Compound & Symmetry & Case & Method & Remark & EA [eV] \\
\hline
tetragonal CdCs2GeTe4 & I-42m, tetragonal & (1 0 0) slab, t_film = 9.0 Å & DFT (PBEsol) & - & 3.9 \\
orthorhombic MgCaS2 & Cmcm, orthorhombic & (0 0 1) slab, t_film = 8.2 Å & HISS & - & 1.5 \\
Na2Cu2ZrS4 & C2/m & (010) surface, 3.7 Å film & DFT (PBEsol) & - & 2.9 \\
monoclinic HfCu2SSe2 & C2/m, monoclinic & (0 0 1) slab, t_film = 13.3 Å & HSE06 hybrid DFT & - & 3.5 \\
GaNiO3 & - & (001) surface slab, thickness ≈ 9 Å, indexed as {0001} in the underlying hexagonal cell, Al substituted for the outermost Ga & r2SCAN meta-GGA & - & 5.2 \\
monoclinic BiScSb2Se6 & Cm, monoclinic & two-dimensional crystal, 2L & r²SCAN+D3(BJ) & doubtful & 4.3 \\
rhombohedral CuNiF6 & R-3, rhombohedral & (11-20) slab, t_film = 4.9 Å & DFT (PBEsol) & - & 8.6 \\
CaSb2F12 & P-1 & sheet, 1 layer & HSE06+D3 & - & 5.0 \\
rhombohedral thorium nitride fluoride & R-3m, rhombohedral & (10-10) slab, t_film = 5.7 Å & HSE06 hybrid DFT & - & 2.8 \\
orthorhombic MgRb2ClBr3 & Immm, orthorhombic & (1 0 0) slab, t_film = 5.0 Å & HSE06 hybrid DFT & - & 1.7 \\
orthorhombic CaCs2ClI3 & Immm, orthorhombic & (0 1 0) slab, t_film = 9.1 Å & HSEsol & - & 1.6 \\
monoclinic MoCaBa2O6 & C2/m, monoclinic & (0 1 0) slab, t_film = 5.9 Å & HSE12s+SOC & - & 1.9 \\
orthorhombic Na2KP & Pmmn, orthorhombic & (0 1 0) slab, t_film = 12.8 Å & vdW-DF3-opt2 & - & 2.6 \\
tetragonal Ag2NaAsO4 & I-42m, tetragonal & (1 0 0) slab, t_film = 4.9 Å & r2SCAN meta-GGA & - & 3.5 \\
monoclinic VLiF6 & C2/m, monoclinic & (1 0 0) slab, t_film = 11.3 Å & r2SCAN meta-GGA & - & 7.1 \\
triclinic VZnO3 & P-1, triclinic & (0 0 1) slab, t_film = 19.9 Å & r2SCAN meta-GGA & - & 4.4 \\